DFT results

r²SCAN gives Al₂FeCu₂ in I4/mmm a heat of formation of -0.2 eV per atom.
PBEsol+D3 gives Sn₂S₃Se in P-1 (remark: doubtful: it includes the strain energy of another functional's geometry) a heat of formation of -0.5 eV per atom.